Simulation summary

| Compound | Space group | Case | Method | Theoretical E<sub>gap</sub> [eV] | measured |
|---|---|---|---|---|---|
| PdCsO<sub>6</sub>Br | P312 | - | DD-r²SCANH | 3.6 | - |
| PdCs<sub>2</sub>S<sub>2</sub> | Cmc2<sub>1</sub> | (100) in-plane biaxial strain of -3.6%, no out-of-plane cell relaxation | evGW0@r²SCAN | 2.7 | - |
| In<sub>2</sub>Au | Fm-3m | shear strain of +1.8% between the [001] and [110] directions | DFT-LDA | 0.0 | unstrained In2Au (Fm-3m): band gap 0 eV (a metal, no gap) |
| ZnNiC<sub>6</sub>N<sub>6</sub> | Fm-3m | - | r²SCAN | 3.4 | - |
| Sb<sub>2</sub>STe<sub>2</sub> | P2/m | uniaxially strained by +2% along [010], zero transverse strain | r²SCAN+rVV10 | 0.2 | - |
| CoIrSi | P63/mmc | on the lattice of CoNiSi | optB88-vdW | 0.0 | - |
| Zn<sub>4</sub>STe<sub>3</sub> | R3m | - | rMS-RPBEl | 0.8 | - |
| In<sub>3</sub>ZnAsSe<sub>4</sub> | P1 | P1 ordering, 50% unlike pairs | HSE | 1.7 | - |
| Ni<sub>3</sub>PdFe<sub>2</sub>Mn<sub>2</sub> | C2/m | - | SOGGA | 0.0 | - |
| ZrIrTe<sub>4</sub> | P2/m | - | HSE | 0.0 | - |
| Pb<sub>4</sub>ZnSSe<sub>4</sub> | I4/m | - | HSE | 1.2 | - |
| Sn<sub>2</sub>AuCo | P-3m1 | - | vdW-DF | 0.0 | - |